First-principles data

r²SCAN+U gives orthorhombic sodium manganese(III) oxide (at 300 kelvin) a lattice thermal conductivity (a) of 24 W/(m K), a lattice thermal conductivity (b) of 6.5 W/(m K) and a lattice thermal conductivity (c) of 6.2 W/(m K).